With HSE06, we obtain for the monoclinic BaAgInP$_{2}$(100) surface (space group C2/m, No. 12) (d$_{slab}$ = 12.9 Å) a theoretical E$_{g}$^dir of 0.971 eV.

Calculations on MgCdZn2Te4 (space group P3m1) with HSE06 yield a theoretical E$_{g}$^dir of 2.002 eV and a harmonic average of the effective mass of holes over crystal directions of 0.321 m₀.

With BEEF-vdW, we obtain for the (010) surface of BaLaCuS3 (space group P21/m) (6.1 Å film) (remark: doubtful: the result may have an error that comes from the set-up or the analysis) a theoretical E$_{g}$^dir of 1.092 eV.

Calculations on hexagonal SnZnSeTe (space group P6$_{3}$mc, No. 186) with r2SCAN+rVV10 yield a theoretical E$_{g}$^dir of 1.003 eV.

Calculations on a (110) slab of monoclinic distrontium silicate (Sr$_{2}$SiO$_{4}$) (space group P2$_{1}$/m, No. 11) (d$_{slab}$ = 7.7 Å) with r2SCAN yield a theoretical E$_{g}$^dir of 3.170 eV.

Calculations on the rhombohedral KRhSe$_{2}$(11-20) surface (space group R3m, No. 160) (d$_{slab}$ = 5.7 Å) with HSE06 yield a theoretical E$_{g}$^dir of 0.389 eV.

With LDA, we obtain for the monoclinic Hg$_{3}$SSe$_{2}$(010) surface (space group Cc, No. 9) (d$_{slab}$ = 19.3 Å) (remark: doubtful: the gap is so narrow that the bands may be crossed or inverted) a theoretical E$_{g}$^dir of 0.041 eV.

Calculations on the (11-20) surface of CaZrNi2Sb2 (space group R3m) (8.7 Å film) with LDA+U yield a theoretical E$_{g}$^dir of 0.374 eV.

Calculations on the orthorhombic InGaAs$_{2}$(010) surface (space group Pmc2$_{1}$, No. 26) (d$_{slab}$ = 14.4 Å) with HSE06 yield a theoretical E$_{g}$^dir of 1.141 eV. As measured, bulk Ga0.5In0.5As (alloy, F-43m) has a band gap of 0.81 eV.

With HSE06, we obtain for trigonal Pb$_{2}$CdSe$_{2}$Te (space group P-3m1, No. 164) a theoretical E$_{g}$^dir of 1.283 eV.

With r2SCAN, we obtain for the monoclinic Ga$_{2}$AlAsTe$_{3}$(010) surface (space group Cm, No. 8) (d$_{slab}$ = 4.1 Å) a theoretical E$_{g}$^dir of 2.179 eV.

Calculations on a (11-20) slab of rhombohedral potassium hexafluorophosphate (KPF$_{6}$) (space group R-3, No. 148) (d$_{slab}$ = 3.7 Å) with r2SCAN yield a theoretical E$_{g}$^dir of 8.432 eV.